Computed values

Q: What does DFT (PBEsol) give for CdZrNAs (R-3m)?
A: The density of states within about 0.2 eV of the Fermi level is 0.188 states/eV per atom.

Task: estimate the r²SCAN+D3(BJ)-ATM result for GaHf2N (P6_3/mmc).
Answer: density of states within about 0.2 eV of the Fermi level 0.276 states/eV per atom

Task: estimate the HSE06 hybrid DFT result for Ga2Se3 (R-3c).
Answer: density of states within about 0.2 eV of the Fermi level 0.056 states/eV per atom

Task: estimate the vdW-DF3-opt2 result for AlAg2Ba (R-3m).
Answer: density of states within about 0.2 eV of the Fermi level 0.583 states/eV per atom and mean Fermi velocity 5.582 10⁵ m/s

Q: What does rMS-RPBEl give for Al3FeTaZr (R3m)?
A: The density of states within about 0.2 eV of the Fermi level is 0.625 states/eV per atom, the spin polarisation near the Fermi level is -0.33 % and the largest spin moment on one atom is 2.077 μB.

Task: estimate the DFT-LDA result for MoTaCN (Imm2).
Answer: density of states within about 0.2 eV of the Fermi level 0.077 states/eV per atom

Task: estimate the AM05 result for yuanjiangite (SnAu).
Answer: density of states within about 0.2 eV of the Fermi level 0.327 states/eV per atom and mean Fermi velocity 11.45 10⁵ m/s

Task: estimate the DFT-LDA result for NiPdIn2 (P4/mmm) ([001], [100] shear strain component = +6.75%).
Answer: density of states within about 0.2 eV of the Fermi level 0.388 states/eV per atom, mean Fermi velocity 8.032 10⁵ m/s, energy relative to the unstrained cell 15.73 meV/atom and shear stress 4.848 GPa